First-principles data

RS-DDH gives a neutral vacant oxygen site (Va_O) (site 3 of 8) in monoclinic Al2Mg3GeO8 [Cm] (simulation box of 28 atoms) a calculated max. energy gap near E_F of 5.374 eV and a calculated E_gap (HOMO-LUMO) of 5.374 eV.
DFT-r2SCAN predicts that a neutral vacant cobalt site (Va_Co) (site 1 of 2) in rhombohedral BiCo2MgO6 [R3] (simulation box of 40 atoms) has an average outward displacement of the defect's nearest neighbors of 0.118 angstrom and a largest atomic shift in the host crystal of 0.249 angstrom.
DFT (LDA) predicts that tetragonal CuHfSc [I4mm] has an average DOS within approximately ±0.4 eV of the Fermi level of 1.157 states/eV per atom.
BLYP predicts that a ruthenium substitutional on iron (Ru_Fe) (6-fold site) in tetragonal iron(II,III) oxide [I41/amd] (1-in-12 replacement) (remark: doubtful: it includes the strain energy of another functional's geometry) has a substitution energy of 0.65 eV.